| formula | case | theory | remark | smallest-magnitude principal component of A(²⁷Al) [MHz] | intermediate-magnitude principal component of A(²⁷Al) [MHz] | principal ²⁷Al hyperfine coupling of largest magnitude [MHz] |
|---|---|---|---|---|---|---|
| AlN | Y–N complex ($\mathrm{Y_{Al}}$–$\mathrm{N_{i}}$), charge +2, spin 1/2, about C1 symmetry, nucleus: Al with 4 N at 1.83 to 2.00 Å, 2.49 Å from the atom with the most spin | hybrid DFT (HSE06) | the isotropic part lacks core polarization | 15.6 | 16.1 | 29.6 |